DFT results

Al at an Ru site in a-Ru72B28, mean across local environments, one per site
functional: PBEsol on r2SCAN geometries
remark: not checked against measurements; a learned potential made the glass; sites were chosen for an easy hop of the host's atom
barrier to jump into a neighbouring Ru vacancy: 0.30 eV

Ir at an Ru site in a-Ru37Ta37N26, mean across local environments, one per site
functional: r²SCAN
remark: not checked against measurements; a learned potential made the glass; only 2 sites gave a value; sites were chosen for an easy hop of the host's atom
barrier to jump into a neighbouring Ru vacancy: 1.56 eV

W on Ru's site in amorphous Ru72B28, mean over sites
functional: r²SCAN
remark: not checked against measurements; a learned potential made the glass; other atoms move most in some hops; sites were chosen for an easy hop of the host's atom
barrier to jump into a neighbouring Ru vacancy: 0.79 eV

Rh at an Ru site in a-Ru46W28N26, mean across local environments, one per site
functional: RPBE on r2SCAN geometries
remark: not checked against measurements; a learned potential made the glass; some hops end in hardly any well; only 2 sites gave a value; sites were chosen for an easy hop of the host's atom
barrier to jump into a neighbouring Ru vacancy: 0.60 eV
ΔQ relative to Ru self-diffusion (ΔE_m − E_b, vacancy mechanism, E_b > 0 for attraction): -0.36 eV

Si at an Ru site in a-Ru37Ta37N26, mean across local environments, one per site
functional: PBEsol on r2SCAN geometries
remark: not checked against measurements; a learned potential made the glass; only 2 sites gave a value; sites were chosen for an easy hop of the host's atom
barrier to jump into a neighbouring Ru vacancy: 1.21 eV